| crystal | space group | system | method | remark | mean Fermi velocity [10⁵ m/s] |
|---|---|---|---|---|---|
| TiCoAgAl | P4mm | -2.4% biaxial strain in the (001) plane | DFT-PBEsol | doubtful | 2.505 |
| TlGaBi2 | P4/mmm | +0.8% uniaxial strain along [100] | LAK | doubtful | 6.315 |